First-principles data

Task: estimate the r2SCAN+rVV10 result for ClCs<sub>2</sub>Na (space group #141).
Answer: ρ 2.30 g/cc and atomization energy per atom 1.99 eV atom⁻¹

Task: estimate the r²SCAN result for CMnN<sub>2</sub> (space group #58).
Answer: ρ 3.60 g/cc and atomization energy per atom 5.36 eV atom⁻¹

Q: What does GGA-PBE give for CoGa<sub>2</sub>Li (space group #225)?
A: The ρ is 6.72 g/cc, the atomization energy per atom is 3.26 eV atom⁻¹ and the density of states at the Fermi level is 0.54 per eV per atom.

Q: What does r²SCAN give for AgCs<sub>3</sub>Sn<sub>4</sub> (space group #63) (non-spin-polarized)?
A: The ρ is 4.58 g/cc and the atomization energy per atom is 2.54 eV atom⁻¹.

Q: What does r²SCAN give for F<sub>6</sub>MgSn<sub>2</sub> (space group #205)?
A: The ρ is 3.86 g/cc, the energy above the convex hull of competing phases is 31 meV per atom and the atomization energy per atom is 4.35 eV atom⁻¹.

Q: What does r²SCAN give for BaGe<sub>2</sub>MgMn (space group #119)?
A: The ρ is 5.14 g/cc, the energy above the convex hull of competing phases is 33 meV per atom, the atomization energy per atom is 3.44 eV atom⁻¹ and the density of states at the Fermi level is 0.08 per eV per atom.

Q: What does r2SCAN+rVV10 give for KTiCl3 (potassium titanium chloride) (space group Pnma, no. 62)?
A: The ρ is 2.59 g/cc, the energy above the convex hull of competing phases is -1 meV per atom and the atomization energy per atom is 4.01 eV atom⁻¹.

Q: What does r²SCAN give for Lu<sub>2</sub>Pt<sub>2</sub>Y (space group #148)?
A: The ρ is 11.87 g/cc, the atomization energy per atom is 5.97 eV atom⁻¹ and the density of states at the Fermi level is 0.956 per eV per atom.

Task: estimate the r²SCAN result for AuGe<sub>6</sub>Tb<sub>2</sub> (space group #8).
Answer: ρ 8.46 g/cc and density of states at the Fermi level 0.277 per eV per atom

Task: estimate the r²SCAN result for LaMnO3 (space group Im-3).
Answer: ρ 6.72 g/cc, energy above the convex hull of competing phases 26 meV per atom, atomization energy per atom 6.12 eV atom⁻¹ and density of states at the Fermi level 0.11 per eV per atom
Experiment gives LaMnO3 (Pnma) a density of 6.84 g/cm³. Experiment gives LaMnO3 (perovskite, Pnma) a cohesive energy of 6.084 eV per atom.

Task: estimate the r²SCAN result for F<sub>6</sub>HgK<sub>2</sub>Pd (space group #14).
Answer: ρ 5.11 g/cc, energy above the convex hull of competing phases 23 meV per atom and atomization energy per atom 3.29 eV atom⁻¹

Q: What does r²SCAN give for F<sub>6</sub>NaPdRb<sub>2</sub> (space group #139)?
A: The ρ is 4.40 g/cc, the energy above the convex hull of competing phases is -18 meV per atom and the atomization energy per atom is 3.69 eV atom⁻¹.
When it is measured, the density is 4.38 g/cm³ (tetragonal, 298 K, X-ray).